a-InGaZnO$_4$ at a low density of 5.53 g/cm³, O atom (bonded to 1 In, 1 Ga and 1 Zn; 2.86 Å from the defect) at interstitial H (charge -1; as H on metal; nearest metals Zn at 1.8 Å, In at 1.9 Å, Ga at 2.6 Å, Zn at 2.7 Å and Ga at 3.4 Å)
functional: r2SCAN
remark: not checked against measurements; a learned potential made the glass; usually not the lowest form at this charge; without the cell's charged background, about 0.2 eV higher per unit of positive charge; with the core hole its sign may differ
O 1s binding energy shift without final-state effects, relative to the O average in the defect-free film: 0.08 eV
initial-state O 1s core-level shift (CLS) from the same atom's binding energy in the pristine structure: 0.21 eV

amorphous 1:1:2 indium-gallium-zinc oxide, O atom (bonded to 1 In, 1 Ga and 1 Zn; 2.76 Å from the defect) at interstitial H (charge +1; as a hydroxyl; nearest metals Zn at 2.5 Å, Zn at 2.6 Å, In at 2.7 Å, In at 2.8 Å and Ga at 2.9 Å)
functional: r2SCAN
remark: not checked against measurements; a learned potential made the glass; includes a lasting rearrangement of the glass; without the cell's charged background, about 0.2 eV higher per unit of positive charge; with the core hole its sign may differ
O 1s binding energy shift without final-state effects, relative to the O average in the defect-free film: 0.40 eV
initial-state O 1s core-level shift (CLS) from the same atom's binding energy in the pristine structure: 0.04 eV

amorphous Ga$_2$O$_3$ (a-Ga$_2$O$_3$), O atom (bonded to 3 Ga; 2.87 Å from the defect) at an O vacancy (charge 0; the missing O was bonded to 3 Ga; nearest metals Ga at 1.5 Å, Ga at 1.7 Å, Ga at 2.2 Å, Ga at 3.3 Å and Ga at 3.5 Å)
functional: r2SCAN
remark: not checked against measurements; a learned potential made the glass; with the core hole its sign may differ
O 1s binding energy shift without final-state effects, relative to the O average in the defect-free film: 0.30 eV
initial-state O 1s core-level shift (CLS) from the same atom's binding energy in the pristine structure: -0.12 eV

amorphous In-Ga-Zn oxide (In:Ga:Zn = 4:1:1), O atom (bonded to 3 In and 1 Zn; 3.67 Å from the defect) at an O vacancy (charge +2; the missing O was bonded to 2 In, 1 Ga and 1 Zn; nearest metals Ga at 2.3 Å, In at 2.3 Å, In at 2.5 Å, Zn at 2.7 Å and In at 3.6 Å)
functional: r2SCAN
remark: not checked against measurements; a learned potential made the glass; includes a lasting rearrangement of the glass; without the cell's charged background, about 0.2 eV higher per unit of positive charge; with the core hole its sign may differ
O 1s binding energy shift without final-state effects, relative to the O average in the defect-free film: 0.34 eV
initial-state O 1s core-level shift (CLS) from the same atom's binding energy in the pristine structure: 0.22 eV